Simulation summary

Task: estimate the DFT-r2SCAN result for cleavage through a sheet of Zn on Si sites in the (111) plane of Si (space group Fd-3m) (1.95 Zn per nm² or 1 per 4 primitive cells of the plane, neutral cell, cut between atomic planes 2.36 Å apart).
Answer: traction at a rigid opening displacement of 2.2 Å 2.26 GPa

Q: What does ωB97M-V//ωB97X-D3(BJ) give for the gas-phase dissociation ZrCl(OMe)⁺ → Zr(OMe) + Cl⁺ (remark: not checked against measurements)?
A: The energy change on dissociation at 0 K is 11.66 eV.

Q: What does rev-vdW-DF2 give for an ordered monolayer of the alcohol C8H18O (R-OH → RO* + ½ H2, R = octyl) on pristine (0001) facet of Co (3.81 molecules per square nanometre, with 1 in the computational cell) (remark: not checked against measurements)?
A: The energy of reaction per attached molecule starting from the unfunctionalised substrate and the gas (negative if downhill) is -1.45 eV, the areal reaction energy ΔE/A (uncoated surface and gas as reference, ΔE < 0 favorable) is -5.5 eV/nm² and the substrate workfunction (WF) before SAM deposition is 5.22 eV.

Task: estimate the ωB97X-D3(BJ) result for gaseous WO(SiH2F)F3.
Answer: dipole moment μ 1.09 D

Q: What does r²SCAN+rVV10 give for a substrate-free ZrO₂ film 5 cation layers thick, cut parallel to the (101) plane of the tetragonal P42/nmc crystal (Miller indices based on a 3.6 × 3.6 × 5.2 Å unit cell, relaxed in-plane lattice constants, areas taken before relaxation, unpassivated) (remark: not checked against measurements)?
A: The lower principal in-plane strain from the bulk's lattice (positive if tensile) is -3.47 %, the higher principal in-plane strain from the bulk's lattice (positive if tensile) is -2.32 % and the energy gained by relaxing the in-plane lattice is 40.7 meV per cation.

Task: estimate the PBEsol ΔSCF on r²SCAN+rVV10 geometries result for a C atom (in C10H9ClHf; bonded to H, 2 C and Hf, and to W of the surface; one of 2 alike) of reacted HfCp2Cl2 (split into C10H9ClHf (on W), H (on W) and Cl (on W)) on pristine tungsten (110) substrate (adsorbate coverage of 0.88 per nm²) (remark: its lab check passed, but had no case like this; other products may be lower).
Answer: Fermi-referenced C 1s XPS binding energy calibrated to a single measured peak 284.82 eV

Q: What does DFT-HSE06 give for wurtzite AlN alloyed with Sc at 20.8% of the cation sites (no applied stress, one SQS realization with cell contents Al₃₈Sc₁₀N₄₈)?
A: The open-circuit LA velocity along c, v_L^D is 9.67 km s⁻¹.

Q: What does rev-vdW-DF2 give for the cyclo[CH₂CH₂CH₂CH₂CH](a) → cyclo[CH₂CH₂CH₂CHCH](a) + H(a) step on a RuAl(100) slab with Al termination (remark: not checked against measurements)?
A: The ΔE_rxn (species adsorbed separately) is 0.30 eV.

Task: estimate the RPBE + a wind-force scattering model result for the vacancy-mediated Mo self-diffusion jump in Mo (space group No. 229) (2.73 Å hop along (0.5, 0.5, 0.5) in fractional coordinates) (remark: the same calculation in r2SCAN missed its lab check; its sign is often wrong in transition metals).
Answer: wind effective charge–resistivity product K for current along the hop direction (negative if the atom is pushed with the electrons) 71 micro-ohm cm

Task: estimate the DFT-PBEsol result for a TiN(111)/orthorhombic Hf₀.₅Zr₀.₅O₂/TiN(111) heterostructure with one N atom replaced by Al (interface 1, first electrode layer from the oxide, 6 titanium neighbours, N = 6.3×10¹³ cm⁻²) (remark: one site in one model; the defect moves or rebonds away from this site; includes another atom's leaving its site; includes a wider rearrangement of the stack; the oxide holds a little charge at the Fermi level; only its sign was checked against measurements).
Answer: shift in electron barrier height (positive if the EWF increases) 0.03 eV

Task: estimate the PBEsol ΔSCF on HSE06 geometries result for a Si atom (bonded to 4 O at 1.57 to 1.62 Å; 5.8 Å into the amorphous SiO2 from the interface) in a stack of Hf₀.₅Zr₀.₅O₂ on SiO₂ (both amorphous) (remark: atoms' shifts narrowly missed their lab check; one small model of the interface; the frozen core made Si's shifts 12% too large in test molecules).
Answer: Si 2p BE shift (reference: mean peak position inside the amorphous SiO₂ film) -0.18 eV, initial-state component of the silicon 2p chemical shift from the mean peak position inside the amorphous SiO₂ -0.19 eV and core-hole screening contribution to the Si 2p shift with respect to the average line in the interior of the amorphous SiO₂ 0.01 eV

Q: What does PBEsol on r²SCAN geometries give for dissolved Cu in NiAl (space group Pm-3m) (rich limits set by the pure elements or spontaneous vacancies, ignoring other compounds) (remark: the same calculation in r2SCAN missed its lab check; this route is in doubt)?
A: The equilibrium activation energy for diffusion by the Ni vacancy mechanism, relative to its most stable site (Ni-rich limit) is 4.76 eV and the Q (V_Ni mechanism, equilibrium, Al-rich, from the most stable site) is 2.67 eV.

Q: What does DFT (LDA) give for KTaO₃ with the perovskite structure ((001) epilayer with -3% biaxial strain, sp. gr. I4cm, pseudocubic a ≤ b) (remark: the same calculation in r2SCAN+rVV10 missed its lab check; functionals give different space groups; the cell is polar, so this may be a frozen ferroelectric's response; r2SCAN+rVV10 missed a lab check of how strain shifts anatase's soft mode; the soft mode is very sensitive to the pseudopotentials)?
A: The frequency of the a-polarised soft phonon is 170 cm⁻¹, the frequency of the soft mode polarized along b is 170 cm⁻¹, the soft-mode frequency along the c axis is 82 cm⁻¹, the soft-mode dielectric strength normalised to the sum over all polar phonons (E ∥ a) is 0.52, the relative contribution of the soft mode to the lattice dielectric constant along b is 0.52 and the fractional soft-mode contribution to ε_ion along c is 0.25.

Q: What does HISS give for O vacancy in amorphous Ga–Zn–O with a cation ratio Ga:Zn of 1:1 (162-atom model no. 4) (remark: a learned potential made the glass; not checked against measurements; corrected for the glass's own relaxation)?
A: The E_c − E(+2/0), lowest-energy site for each charge state is 0.41 eV.

Q: What does DFT-r2SCAN give for a Ga atom (bonded to 5 O; 3.15 Å from the defect) at an O vacancy (charge +2; the missing O was bonded to 2 Ga and 1 Zn; nearest metals Zn at 1.6 Å, Ga at 2.3 Å, Ga at 2.3 Å, Ga at 2.6 Å and Ga at 3.2 Å) in glassy InGaZnO₄ (remark: such values missed their lab check; a learned potential made the glass)?
A: The ⁷¹Ga quadrupole coupling constant (C_Q) is -17.3 MHz and the asymmetry η_Q of the quadrupole coupling tensor is 0.71.

Task: estimate the scalar-relativistic ωB97M-V result for an isolated neutral K–Kr atom pair (lowest-energy state found, zero impact parameter, as a function of c.m. collision energy) (remark: not checked against measurements).
Answer: minimum internuclear distance at a collision energy of 1 eV 2.523 Å, minimum internuclear distance at a collision energy of 3 eV 2.196 Å, minimum internuclear distance at a collision energy of 10 eV 1.828 Å, minimum internuclear distance at a collision energy of 30 eV 1.474 Å, minimum internuclear distance at a collision energy of 100 eV 1.093 Å and minimum internuclear distance at a collision energy of 300 eV 0.805 Å

Q: What does r²SCAN+rVV10 give for Pca21 La:ZrO₂ (6.25% La on the cation sublattice, 1.56% compensating V_O on the O sublattice, dopants filling adjacent (001) cation planes in sequence) (stress-free conditions, Zr₃₀La₂O₆₃ computational cell, 32 formula units reversing polarization by the lowest-barrier unconstrained path located) (remark: not checked against measurements)?
A: The switching barrier E_b is 16.0 meV per formula unit.

Q: What does r²SCAN+rVV10 give for a free-standing (010) film of 6 cation layers cut from antipolar orthorhombic (Pbca) Hf0.5Zr0.5O2 (indexed on a 10.0 × 5.2 × 5.1 Å cell, Hf and Zr in alternate planes, bare) (remark: not checked against measurements)?
A: The CN_eff (cation layer 1 from the higher-E_vac side) is 5.1, the CN_eff (cation layer 2 from the higher-E_vac side) is 6.7, the CN_eff (cation layer 3 from the higher-E_vac side) is 6.9, the CN_eff (cation layer 4 from the higher-E_vac side) is 6.8, the CN_eff (cation layer 5 from the higher-E_vac side) is 6.8 and the CN_eff (cation layer 6 from the higher-E_vac side) is 5.0.

Task: estimate the rev-vdW-DF2 result for PF₂O(ads) → PFO(ads) + F(ads) on the Ir(111) surface (remark: this method missed its lab check).
Answer: transition-state energy relative to the adsorbed reactant 1.39 eV

Task: estimate the r²SCAN+rVV10 result for the reaction Si-H* + AlMe2(OiPr) → Si-AlMe(OiPr)* + CH4 (ligand exchange on a hydrogen-ended surface) on Si₀.₅Ge₀.₅(100)(2×1)-H with all dimer atoms singly H-terminated (1.22 nm² surface cell) (remark: not checked against measurements; one random arrangement of the alloy).
Answer: adsorption energy of the reactant before it reacts (negative values mean binding) -0.59 eV, energy of the separated products relative to the separated reactants -0.81 eV, E(adsorbed products) − E(separated reactants), before desorption -1.01 eV and desorption energy of the volatile product 0.21 eV

Task: estimate the rev-vdW-DF2 result for CH₃ adsorbed on the (111) facet of CoSi₂ with Si as the terminating layer.
Answer: d_min(C–Si), adsorbate C to surface Si 1.90 Å and C–H bond length in the adsorbate 1.10 Å

Task: estimate the RPBE//rev-vdW-DF2 result for the reaction Rh(CH2CHCHCH2)Cp(g) + 18 HCOOH(g) → Rh(s) + 27 CO(g) + 29/2 H2(g) + 9 H2O(g) (remark: this method missed its lab check, putting depositions too far uphill).
Answer: electronic contribution to the reaction energy 23.17 eV, ΔG_rxn (200 °C, each gas at 1 bar) -2.57 eV, ΔG_rxn (300 °C, each gas at 1 bar) -7.01 eV and ΔG_rxn (400 °C, each gas at 1 bar) -11.47 eV

Task: estimate the PBE0-D3(BJ)//ωB97X-D3(BJ) result for the gas-phase dissociative ionization e⁻ + SnH2(tBu) → SnH(tBu)⁺ + H + 2 e⁻ (remark: not checked against measurements).
Answer: thermochemical threshold at 0 K 9.29 eV

Q: What does DFT-HSE06 give for an O vacancy (charge +1; the missing O was bonded to 1 In and 2 Zn; nearest metals Zn at 1.8 Å, In at 2.1 Å, Zn at 2.5 Å, In at 3.5 Å and In at 3.5 Å) in amorphous In-Zn oxide (In:Zn = 2:1) (remark: not checked against measurements; a learned potential made the glass)?
A: The energy above the average of the two neighbouring charge states (positive values indicate a form that is never stable) is 0.93 eV.